Simulation summary

* BaAl2Si2 in I4/mmm, no. 139, (101) slab, t_film = 12.0 Å: r2SCAN (remark: doubtful: it includes the strain energy of another functional's geometry) E_surf 0.76 J m-2
* potassium orthovanadate in I-42m, no. 121, (100) slab, t_film = 11.1 Å: HSE06 E_surf 0.29 J m-2
* ordered In0.5Al0.5P in I-42d, no. 122, (110) slab, t_film = 8.0 Å: WC (remark: doubtful: it includes the strain energy of another functional's geometry) E_surf 0.86 J m-2
* Ca5PdAu4 in P4/mmm, no. 123, (110) slab, t_film = 10.0 Å: PET-OMAD-S (machine-learned potential) E_surf 0.62 J m-2
* NbCoP in P-62m, no. 189, (10-10) slab, t_film = 5.2 Å: PET-OMat-S (machine-learned potential) E_surf 2.30 J m-2
* ScPtAgIn in F-43m, no. 216, (110) slab, t_film = 11.6 Å: r2SCAN E_surf 1.15 J m-2
* BaSrPdAl in R3m, (11-20) surface, 6.6 Å film: HSE03 (remark: doubtful: it includes the strain energy of another functional's geometry) E_surf 0.54 J m-2
* VNi2Al in P4/mmm, no. 123, (110) slab, t_film = 5.6 Å: HSE06 (remark: doubtful: it includes the strain energy of another functional's geometry) E_surf 2.10 J m-2
* NaSr3Sb2H in Immm, (100) surface, 11.8 Å film: PBEsol E_surf 0.89 J m-2
* Hf2Ti3Ge4 in P21/c, (010) surface, 10.3 Å film: HISS (remark: doubtful: it includes the strain energy of another functional's geometry) E_surf 2.30 J m-2
* CaCo2Si2N in I4/mmm, (100) surface, 7.4 Å film: PBEsol E_surf 1.99 J m-2
* ruthenium monoboride in P6_3/mmc, no. 194, (10-10) slab, t_film = 7.4 Å: HSE12s (remark: doubtful: it includes the strain energy of another functional's geometry) E_surf 2.46 J m-2
* Nb3Au in P4/mmm, no. 123, (110) slab, t_film = 4.8 Å: PBEsol E_surf 2.07 J m-2
* Ga5Ge in Cmmm, no. 65, (100) slab, t_film = 11.7 Å: r2SCAN E_surf 0.36 J m-2
* MgCd2ZnS4 in R3m, (11-20) surface, 4.0 Å film: r2SCAN+SOC (remark: doubtful: it includes the strain energy of another functional's geometry) E_surf 0.41 J m-2
* K2PbSeTe in P21/m, (010) surface, 13.5 Å film: r2SCAN E_surf 0.24 J m-2